HfLiAu3Hg (Cm) was studied in GGA-PBEsol (remark: doubtful: the cell and its end members may not have kept one structure), where its mixing energy relative to HfAu₄Hg and HfLi₄Hg in the C2/m structure equals -137.3 meV/atom.